rock-salt BaO (space group Fm-3m), +0.8% uniaxial strain along [001] | rigid-ion Morse (force field) | V/N 20.9 A^3/atom